Calculated properties

SnCdK₂S₄ (Pc, No. 7); r²SCAN; electronic dielectric constant 4.20; min ω_opt(Γ) 43 1/cm; maximum phonon frequency ω_max at Γ (with NAC) 383 1/cm; mean infrared-active phonon frequency 131 1/cm
MgNaPO₄ (I-4, No. 82); r²SCAN; electronic dielectric constant 2.21; min ω_opt(Γ) 131 1/cm; maximum phonon frequency ω_max at Γ (with NAC) 1132 1/cm
CsGeClF₂ (P2₁/m, No. 11); r²SCAN; electronic dielectric constant 2.76
CaLi₂SiO₄ (Cm, No. 8); r²SCAN; electronic dielectric constant 2.84; min ω_opt(Γ) 77 1/cm; maximum phonon frequency ω_max at Γ (with NAC) 1025 1/cm; mean infrared-active phonon frequency 154 1/cm
pretulite (ScPO₄); r²SCAN; electronic dielectric constant 3.55
stibioclaudetite (SbAsO₃); HSE06+D3; electronic dielectric constant 4.18; min ω_opt(Γ) 38 1/cm; maximum phonon frequency ω_max at Γ (with NAC) 846 1/cm; Δn (in-plane) 0.127
NdTiNbO6 (P21/c); r²SCAN; electronic dielectric constant 5.36; min ω_opt(Γ) 68 1/cm; maximum phonon frequency ω_max at Γ (with NAC) 862 1/cm; mean infrared-active phonon frequency 144 1/cm
KNaAl2Se4 (C2); r²SCAN; electronic dielectric constant 4.12
fergusonite LaNbO4 (C2/c); r²SCAN; electronic dielectric constant 4.41; min ω_opt(Γ) 92 1/cm; maximum phonon frequency ω_max at Γ (with NAC) 827 1/cm; mean infrared-active phonon frequency 119 1/cm
MoSe₂ (P31m, No. 157); r²SCAN; electronic dielectric constant 18.14; vs expt.: MoSe2 (2H, P63/mmc): electronic permittivity = 17.1 (in the basal plane, infrared reflectivity)
NaGaSeS (Fmmm); r²SCAN; electronic dielectric constant 5.41
CaRb₄Sb₂ (R-3m, No. 166); r²SCAN; electronic dielectric constant 6.46
Na5CuPoO2 (P4/mmm); r²SCAN; electronic dielectric constant 3.92; lowest optical phonon frequency 84 1/cm; maximum phonon frequency ω_max at Γ (with NAC) 696 1/cm; frequency of Na vibrating in phase with its periodic images 176 1/cm
NbBiO₄ (P2/c, No. 13); HSE; electronic dielectric constant 5.81; min ω_opt(Γ) 46 1/cm; maximum phonon frequency ω_max at Γ (with NAC) 800 1/cm
TlNdS2 (Fd-3m); r²SCAN; electronic dielectric constant 6.72; min ω_opt(Γ) 36 1/cm; maximum phonon frequency ω_max at Γ (with NAC) 271 1/cm; Reststrahlen band width (Re ε < 0) within 30–330 cm⁻¹ 114 1/cm; lowest polar transverse optical phonon frequency ω_TO 36 1/cm
α-Al₂O₃; r²SCAN; electronic dielectric constant 3.06; min ω_opt(Γ) 306 1/cm; maximum phonon frequency ω_max at Γ (with NAC) 906 1/cm; mean infrared-active phonon frequency 461 1/cm; vs expt.: electronic permittivity = 3.1 (single crystal, 300 K)
CuLiS (P4/nmm, No. 129); r²SCAN; electronic dielectric constant 6.58; min ω_opt(Γ) 97 1/cm; maximum phonon frequency ω_max at Γ (with NAC) 439 1/cm; lowest polar transverse optical phonon frequency ω_TO 100 1/cm; zero-frequency birefringence 1.27
PdBaO₂ (Cmcm, No. 63); r²SCAN; electronic dielectric constant 5.11
ScSF (Pmmn, No. 59); r²SCAN; electronic dielectric constant 4.60
Pb₂NaSbTe₄ (Cmmm, No. 65); r²SCAN; electronic dielectric constant 18.26
elpasolite AlKCs₂F₆; r²SCAN; electronic dielectric constant 2.18; min ω_opt(Γ) 73 1/cm; maximum phonon frequency ω_max at Γ (with NAC) 615 1/cm
Zn₂CaP₂ (P-3m1, No. 164); r²SCAN; electronic dielectric constant 9.65; min ω_opt(Γ) 92 1/cm; maximum phonon frequency ω_max at Γ (with NAC) 342 1/cm
LuOAt (Pmmn, No. 59); r²SCAN; electronic dielectric constant 4.46
Ag₂NaCl₃ (I4/mmm, No. 139); r²SCAN; electronic dielectric constant 3.76; lowest optical phonon frequency 31 1/cm; maximum phonon frequency ω_max at Γ (with NAC) 221 1/cm; frequency of Ag vibrating in phase with its periodic images 68 1/cm